Simulation summary

Formula  Symmetry  Theory  R(450 nm) [%]  R(550 nm) [%]  R(633 nm) [%]  R(650 nm) [%]
Sc4As2SeS  No. 10  r2SCAN meta-GGA  33  28  25  25
TaVGeC  No. 187  r2SCAN meta-GGA  51  49  51  52
Ga7Al3  No. 2  r2SCAN meta-GGA  88  87  87  87
Nb6MoSn  No. 200  r2SCAN meta-GGA  59  62  64  65
Ca3Mg7Zn2  R-3m  r2SCAN meta-GGA  69  73  77  77
Ca2Ir2Ga  No. 15  r2SCAN meta-GGA  44  44  45  45
La2Ni3IrSi4  No. 99  r2SCAN meta-GGA  41  48  49  50
Sr2MgAg3Ge4  No. 115  r2SCAN meta-GGA  37  36  53  57
Y6Bi2AsTe3  No. 12  r²SCAN+rVV10  33  30  27  26
AuSbSe  No. 6  r2SCAN meta-GGA  59  60  62  63
Ca3Zn9Si2  No. 71  r2SCAN meta-GGA  60  62  65  65
Ba2MgZn4Ge3  No. 115  r2SCAN meta-GGA  51  52  51  52
Pd8ZnSb2  Immm  r2SCAN meta-GGA  55  60  63  64
Y6Ru5Pt  No. 71  r2SCAN meta-GGA  37  43  53  54
Ca4Ag3Si  No. 166  r2SCAN meta-GGA  40  57  68  69
TmMgIn  No. 189  r2SCAN meta-GGA  58  61  63  63